transition-state theory on optB88-vdW//r2SCAN+rVV10 predicts that the reaction BuSH → SBu* + H* (by S-H scission, opening one of the surface's Si-Si bonds; BuSH = butanethiol) on dimerized Si(100)-(2×1) surface saturated with one H atom per dimer atom (surface cell area 1.18 nm², p = 10 Pa) (remark: r2SCAN+rVV10 missed its lab check on sticking probabilities) has a log10 of net reaction events per site per second at 150 °C, disregarding competing reactions of -10.7, a log10 of net reaction events per site per second at 250 °C, disregarding competing reactions of -8.7, a log10 of net reaction events per site per second at 350 °C, disregarding competing reactions of -7.3 and a log10 of net reaction events per site per second at 450 °C, disregarding competing reactions of -6.8.
transition-state theory on optB88-vdW//r2SCAN+rVV10 predicts that the reaction Mo(CO)6 → Mo(CO)5* + CO at a full inhibitor layer of 1-octanethiol (bound by OctSH + OH* → C8H17S* + H2O; 4.5 per nm²) on amorphous Al2O3 with 7.2 OH per 100 Å² of surface (surface cell area 1.11 nm², p = 10 Pa) (remark: not checked against measurements; from a constrained structure, not a true saddle; one patch of a glass that a learned potential made; the final products' energy is unknown; the slab has a lower form; with estimated vibrations) has a log10 of net reaction events per site per second at 150 °C, disregarding competing reactions of -50.0, a log10 of net reaction events per site per second at 250 °C, disregarding competing reactions of -40.5 and a log10 of net reaction events per site per second at 350 °C, disregarding competing reactions of -34.0.
transition-state theory on optB88-vdW//r2SCAN+rVV10 gives the reaction SiH(NMe2)3 → Si(NMe2)3* + H* (SiH(NMe2)3 = tris(dimethylamino)silane) on clean Ru(0001) (surface cell area 1.01 nm², p = 10 Pa) (remark: r2SCAN+rVV10 missed its lab check on sticking probabilities; an upper limit; no saddle was found) a log10 of net reaction events per site per second at 150 °C, disregarding competing reactions of 4.3, a log10 of net reaction events per site per second at 250 °C, disregarding competing reactions of 4.3, a log10 of net reaction events per site per second at 350 °C, disregarding competing reactions of 4.2 and a log10 of net reaction events per site per second at 450 °C, disregarding competing reactions of 4.2.
transition-state theory on optB88-vdW//r2SCAN+rVV10 predicts that the reaction Ru(EtCp)2 → C14H17Ru* + H* (by C-H scission; Ru(EtCp)2 = bis(ethylcyclopentadienyl)ruthenium) at a full inhibitor layer of iodoethane (bound by EtI → C2H5* + I*; 2.7 per nm²), less one molecule per cell, on bare Cu(111) (1.48 nm² cell, gas at 10 Pa) (remark: not checked against measurements; an unconfirmed saddle; assumes that the H is carried off; with estimated vibrations) has a log10 of net reaction events per site per second at 150 °C, disregarding competing reactions of 1.0, a log10 of net reaction events per site per second at 250 °C, disregarding competing reactions of 0.8 and a log10 of net reaction events per site per second at 350 °C, disregarding competing reactions of 0.6.
transition-state theory on optB88-vdW//r2SCAN+rVV10 gives the reaction C4H10N* → C4H9N + H* at a full inhibitor layer of butylamine (bound by BuNH2 → C4H10N* + ½ H2; 5.9 per nm²) on clean Mo(110) (surface cell area 1.54 nm²) (remark: r2SCAN+rVV10 missed its lab check on layers' densities and losses; a lower path may exist; the loss may only thin the layer) a log10 of net reaction events per site per second at 150 °C, disregarding competing reactions of -4.4, a log10 of net reaction events per site per second at 250 °C, disregarding competing reactions of 0.1, a log10 of net reaction events per site per second at 350 °C, disregarding competing reactions of 3.2 and a log10 of net reaction events per site per second at 450 °C, disregarding competing reactions of 5.4.
transition-state theory on r2SCAN+rVV10 gives the reaction N-H* + Ru(tmm)(CO)3 → N-Ru(CO)3(tmm·H)* (Ru(tmm)(CO)3 = tricarbonyl(trimethylenemethane)ruthenium) at a full inhibitor layer of benzotriazole (bound by benzotriazole + NH2* → C6H4N3* + NH3; 3.4 per nm²), less one molecule per cell, on a-Si3N4 with 4.3 NH2/nm² and 4.3 NH/nm² (surface cell area 1.16 nm², p = 10 Pa) (remark: not checked against measurements; from a constrained structure, not a true saddle; its edge-sharing tetrahedra may be unusually reactive; one patch of a glass that a learned potential made; the product can fall back, so it assumes a further step that takes 1 s; the slab has a lower form; the true top may be higher; with estimated vibrations) a log10 of net reaction events per site per second at 150 °C, disregarding competing reactions of -19.5, a log10 of net reaction events per site per second at 250 °C, disregarding competing reactions of -18.3 and a log10 of net reaction events per site per second at 350 °C, disregarding competing reactions of -17.6.
transition-state theory on r2SCAN+rVV10 gives the reaction [C4H9S]* + MoCl5 → Cl* + [C4H9S]MoCl4 at a full inhibitor layer of butanethiol (bound by BuSH + OH* → C4H9S* + H2O; 3.1 per nm²) on amorphous Ta2O5 with 4.7 OH per 100 Å² of surface (surface cell area 1.27 nm², p = 10 Pa) (remark: not checked against measurements; a higher saddle may lie on the way; from a constrained structure, not a true saddle; in the adsorbed product the ligand only bridges to the surface; one patch of a glass that a learned potential made; other bonds change too; the products lie above the transition state; the separated products may be too high; the slab has a lower form; with estimated vibrations) a log10 of net reaction events per site per second at 250 °C, disregarding competing reactions of 4.1, a log10 of net reaction events per site per second at 400 °C, disregarding competing reactions of 4.1 and a log10 of net reaction events per site per second at 550 °C, disregarding competing reactions of 4.0.
transition-state theory on HSE06-D3(BJ)//r2SCAN+rVV10 predicts that the reaction O-H* + MoO2Cl2 → O-MoO2Cl* + HCl at a full inhibitor layer of ethanol (bound by EtOH + OH* → C2H5O* + H2O; 3.4 per nm²) on amorphous SiO2 with 4.1 OH per nm² (1.45 nm² cell, gas at 10 Pa) (remark: not checked against measurements; one patch of a glass that a learned potential made; the slab has a lower form; with estimated vibrations) has a log10 of net reaction events per site per second at 250 °C, disregarding competing reactions of -7.1, a log10 of net reaction events per site per second at 400 °C, disregarding competing reactions of -5.8 and a log10 of net reaction events per site per second at 550 °C, disregarding competing reactions of -4.9.
transition-state theory on optB88-vdW//r2SCAN+rVV10 predicts that the reaction MoO2Cl2 → MoO2Cl* + Cl* at a full inhibitor layer of aniline (bound by aniline + OH* → C6H6N* + H2O; 4.2 per nm²) on amorphous HfO2 with 6.7 OH per 100 Å² of surface (surface cell area 1.19 nm², p = 10 Pa) (remark: not checked against measurements; an unconfirmed saddle; in the adsorbed product the ligand only bridges to the surface; one patch of a glass that a learned potential made; the product can fall back, so it assumes a further step that takes 1 s; with estimated vibrations) has a log10 of net reaction events per site per second at 250 °C, disregarding competing reactions of -17.5, a log10 of net reaction events per site per second at 400 °C, disregarding competing reactions of -16.7 and a log10 of net reaction events per site per second at 550 °C, disregarding competing reactions of -16.1.
transition-state theory on ωB97M-V//r2SCAN+rVV10 gives the reaction C4H9S* → C4H8 + S* + H* at a full inhibitor layer of butanethiol (bound by BuSH + OH* → C4H9S* + H2O; 3.0 per nm²) on hydroxylated monoclinic ZrO2 (-111) surface with a bridging OH density of 4.5 nm⁻² (surface cell area 1.33 nm²) (remark: r2SCAN+rVV10 missed its lab check on layers' densities and losses; the loss may only thin the layer; with estimated vibrations) a log10 of net reaction events per site per second at 150 °C, disregarding competing reactions of -15.5, a log10 of net reaction events per site per second at 250 °C, disregarding competing reactions of -10.0, a log10 of net reaction events per site per second at 350 °C, disregarding competing reactions of -6.3 and a log10 of net reaction events per site per second at 450 °C, disregarding competing reactions of -3.6.
transition-state theory on optB88-vdW//r2SCAN+rVV10 predicts that the reaction Mo(NtBu)2(NMe2)2 → Mo(NtBu)2(NMe2)* + NMe2* (Mo(NtBu)2(NMe2)2 = bis(tert-butylimido)bis(dimethylamido)molybdenum) at a full inhibitor layer of butylphosphonic acid (bound by BuPO3H2 → PC4H10O3* + ½ H2; 5.6 per nm²) on bare TiN(100) (1.78 nm² cell, gas at 10 Pa) (remark: not checked against measurements; a surface atom is drawn up, over an unknown barrier; from a constrained structure, not a true saddle; its electronic state is in doubt; the final products' energy is unknown; the inhibitors move aside, over an unknown barrier; with estimated vibrations) has a log10 of net reaction events per site per second at 150 °C, disregarding competing reactions of -109.4, a log10 of net reaction events per site per second at 250 °C, disregarding competing reactions of -89.9 and a log10 of net reaction events per site per second at 350 °C, disregarding competing reactions of -76.6.
transition-state theory on rev-vdW-DF2//r2SCAN+rVV10 gives the reaction aniline → NHPh* + H* (by N-H scission) on bare RuO2(110) slab (surface cell area 1.18 nm², p = 10 Pa) (remark: this method missed its lab check on sticking probabilities; its electronic state is in doubt; r2SCAN+rVV10's magnetism here may be an artefact; the product can fall back, so it assumes a further step that takes 1 s) a log10 of net reaction events per site per second at 150 °C, disregarding competing reactions of -0.4, a log10 of net reaction events per site per second at 250 °C, disregarding competing reactions of -0.3, a log10 of net reaction events per site per second at 350 °C, disregarding competing reactions of -0.2 and a log10 of net reaction events per site per second at 450 °C, disregarding competing reactions of -0.2.
transition-state theory on r2SCAN+rVV10 predicts that the reaction Hf(NMe2)4 → C8H23HfN4* + H* (by C-H scission; Hf(NMe2)4 = tetrakis(dimethylamido)hafnium) at a full inhibitor layer of aniline (bound by aniline → C6H6N* + ½ H2; 2.0 per nm²), less one molecule per cell, on clean Co(0001) (surface cell area 1.47 nm², p = 10 Pa) (remark: not checked against measurements; assumes that the H is carried off; no path to this product was searched; with estimated vibrations) has a log10 of net reaction events per site per second at 150 °C, disregarding competing reactions of 0.7, a log10 of net reaction events per site per second at 250 °C, disregarding competing reactions of -0.5 and a log10 of net reaction events per site per second at 350 °C, disregarding competing reactions of -1.2.
transition-state theory on rev-vdW-DF2//r2SCAN+rVV10 predicts that the reaction Hf(NMe2)4 → C8H23HfN4* + H* (by C-H scission; Hf(NMe2)4 = tetrakis(dimethylamido)hafnium) at a full inhibitor layer of trichloro(propyl)silane (bound by Si(nPr)Cl3 → SiC3H7* + 3 Cl*; 1.3 per nm²), less one molecule per cell, on bare W(110) (1.48 nm² cell, gas at 10 Pa) (remark: not checked against measurements; the inhibitors move aside, over an unknown barrier; with estimated vibrations) has a log10 of net reaction events per site per second at 150 °C, disregarding competing reactions of 4.1, a log10 of net reaction events per site per second at 250 °C, disregarding competing reactions of 4.1 and a log10 of net reaction events per site per second at 350 °C, disregarding competing reactions of 4.0.
transition-state theory on rev-vdW-DF2//r2SCAN+rVV10 predicts that the reaction HfCl4 → HfCl4* (between the inhibitors) at a full inhibitor layer of trimethoxy(propyl)silane (bound by Si(nPr)(OMe)3 + H* → SiC5H13O2* + CH4O; 2.0 per nm²) on amorphous TiO2 with 4.1 OH per nm² (1.46 nm² cell, gas at 10 Pa) (remark: not checked against measurements; from a constrained structure, not a true saddle; one patch of a glass that a learned potential made; the product can fall back, so it assumes a further step that takes 1 s; the top may be a constrained point on the way into the layer; with estimated vibrations) has a log10 of net reaction events per site per second at 150 °C, disregarding competing reactions of 1.2, a log10 of net reaction events per site per second at 250 °C, disregarding competing reactions of -0.3 and a log10 of net reaction events per site per second at 350 °C, disregarding competing reactions of -2.5.
transition-state theory on r2SCAN+rVV10 gives the reaction GeH4 → GeH3* + H* on Si0.5Ge0.5(100)-(2×1), with one Cl on each dimer atom (1.22 nm² cell, gas at 10 Pa) (remark: this method missed its lab check on sticking probabilities; one random arrangement of the alloy; the product can fall back, so it assumes a further step that takes 1 s; with estimated vibrations) a log10 of net reaction events per site per second at 150 °C, disregarding competing reactions of -18.3, a log10 of net reaction events per site per second at 250 °C, disregarding competing reactions of -15.4, a log10 of net reaction events per site per second at 350 °C, disregarding competing reactions of -14.9 and a log10 of net reaction events per site per second at 450 °C, disregarding competing reactions of -14.5.
transition-state theory on optB88-vdW//r2SCAN+rVV10 gives the reaction [C6H6N]* + Hf(NMe2)4 → NMe2* + [C6H6N]Hf(NMe2)3 (Hf(NMe2)4 = tetrakis(dimethylamido)hafnium) at a full inhibitor layer of aniline (bound by aniline + OH* → C6H6N* + H2O; 4.2 per nm²) on OH-covered Cu2O(100) (5.6 bridging OH per nm²), a model for native Cu oxide (surface cell area 1.43 nm², p = 10 Pa) (remark: not checked against measurements; a surface atom is drawn up, over an unknown barrier; an inhibitor lifts off the surface, over an unknown barrier; from a constrained structure, not a true saddle; the final products' energy is unknown; with estimated vibrations) a log10 of net reaction events per site per second at 150 °C, disregarding competing reactions of -41.4, a log10 of net reaction events per site per second at 250 °C, disregarding competing reactions of -34.5 and a log10 of net reaction events per site per second at 350 °C, disregarding competing reactions of -29.8.
transition-state theory on r2SCAN+rVV10 predicts that the reaction N-H* + MoO2Cl2 → N-MoO2Cl* + HCl on AlN(0001) with a mixed 3:1 NH2:NH3 termination, one group on every top Al atom (surface cell area 1.00 nm², p = 10 Pa) (remark: this method missed its lab check on sticking probabilities; a higher saddle may lie on the way; a lower path may exist; includes a surface proton's move; other bonds change too; the adsorbed by-product has given its proton to another atom; the polar slab has an unscreened field; the saddle may be that of another motion) has a log10 of net reaction events per site per second at 150 °C, disregarding competing reactions of -1.0, a log10 of net reaction events per site per second at 250 °C, disregarding competing reactions of -1.2, a log10 of net reaction events per site per second at 350 °C, disregarding competing reactions of -1.3 and a log10 of net reaction events per site per second at 450 °C, disregarding competing reactions of -1.3.